PBE run on Co3Ni2Pd (P-3m1) finished: heat of formation = 0.06 eV per atom
LDA run on monoclinic In₈P₃As₂Sb₃ (No. 6) (remark: doubtful: it includes the strain energy of another functional's geometry) finished: heat of formation = -0.14 eV per atom
LDA run on trigonal Ba₂LaAl₃O₉ (No. 164) finished: heat of formation = -3.21 eV per atom
PBEsol run on hexagonal Mn₂AlAs₃ (No. 187) finished: heat of formation = -0.08 eV per atom
PBEsol run on tetragonal Ta₂TiC₃ (No. 139) finished: heat of formation = -0.80 eV per atom
AM05 run on PtReSe2Te2 (Pm) (remark: doubtful: it includes the strain energy of another functional's geometry) finished: heat of formation = 0.01 eV per atom
SevenNet-0 (machine-learned potential) run on tetragonal BaCaNb₂O₆ (No. 123) finished: heat of formation = -2.75 eV per atom
PBE+D4 run on NaBiOTe (P4/nmm) finished: heat of formation = -0.77 eV per atom
optB88-vdW run on WNbS3Te (P-6m2) (remark: doubtful: it includes the strain energy of another functional's geometry) finished: heat of formation = -0.82 eV per atom
PBE+U run on tetragonal Fe₂HgF₆ (No. 136) finished: heat of formation = -2.29 eV per atom
WC run on hexagonal YZn₅ (No. 191) finished: heat of formation = -0.31 eV per atom
WC run on monoclinic Hf₃VO₈ (No. 12) finished: heat of formation = -3.38 eV per atom
LAK run on orthorhombic WMoIrAg (No. 25) (remark: doubtful: it includes the strain energy of another functional's geometry) finished: heat of formation = 0.32 eV per atom
r2SCAN run on monoclinic TaPtSe₄ (No. 10) (remark: doubtful: it includes the strain energy of another functional's geometry) finished: heat of formation = -0.57 eV per atom
PBE+U run on cubic EuNiGa₃ (No. 221) finished: heat of formation = -0.36 eV per atom
r2SCAN run on Au2AsPO8 (C2) (remark: doubtful: it includes the strain energy of another functional's geometry) finished: heat of formation = -1.14 eV per atom